DFT results

We ran HSE06 on Si-site Zn in 3C-carborundum (F-43m) (3C polytype, charge 0, spin 1, about C3v symmetry, nucleus: Zn with 4 C at 1.96 to 2.09 Å, part of the defect, 2.08 Å from the atom with the most spin) and found that its eQV_zz/h (⁶⁷Zn) is -43.9 MHz, its asymmetry of the EFG tensor is 0.00, its site spin magnetisation (Voronoi-cell integration) is 0.154 electrons, its net s-electron spin within the atom's projector augmented-wave sphere is -0.017 electrons, its p-projected spin magnetization within the atom's PAW sphere is 0.107 electrons and its atomic d spin population ρ$_d$ (PAW sphere) is 0.060 electrons.
When C diffusion within the Σ5 symmetric tilt grain boundary with (210) boundary plane and [001] tilt axis in fcc Cu is calculated with r2SCAN (remark: this method missed its lab check), the carbon interstitial migration energy in the [001] direction is 0.60 eV and the carbon interstitial migration energy in the [1-20] direction is 0.92 eV.
When a Ga atom (bonded to 4 O; 2.88 Å from the defect) at interstitial H (charge -1; as H on metal; nearest metals Ga at 1.6 Å, Zn at 2.1 Å, Ga at 2.3 Å, Ga at 2.9 Å and Ga at 3.1 Å) in amorphous Ga-Zn-O with Ga:Zn = 2:1 is calculated with HSE06 on r²SCAN geometries (remark: such values missed their lab check; a learned potential made the glass; usually not the lowest form at this charge; includes a lasting rearrangement of the glass), the ⁷¹Ga quadrupole coupling constant (C_Q) is 18.5 MHz.
When HCOOH* decomposition to HCOO* + H* over Mo(110) in the presence of coadsorbed ethylcyclopentadienyl (EtCp) at 2.3 nm⁻² (1.75 nm² surface supercell) is calculated with rev-vdW-DF2 (remark: not checked against measurements), the Δ$_r$E for separately adsorbed species is -1.29 eV.